DFT results

## PTO [R3m], uniaxial [0001] strain of -2%
PBEsol0 results
calculated smallest direct gap: 3.947 eV